Calculated properties

Formula  System  Theory  net charge on the reacting Sn atom from Hirshfeld population analysis of the transition state [e]  Highest occupied orbital energy E_HOMO of the reacted slab (vacuum level at zero, any gaseous product desorbed) [eV]  Slab LUMO energy relative to vacuum after the reaction step (any gaseous product removed) [eV]  Δμ_⊥ per cell after the step vs. the surface before it (positive outward, any gas product removed) [e Å]
(0001)-oriented beta-Si3N4 with surface concentrations of 6.0 NH2/nm2 and 6.0 NH/nm2  reaction N-H* + Sn(iPr)(NMe2)3 → N-Sn(iPr)(NMe2)2* + HNMe2 (first ligand exchange), in-plane supercell area of 1.50 nm²  r2SCAN+rVV10  0.63  -4.32  -0.69  -0.07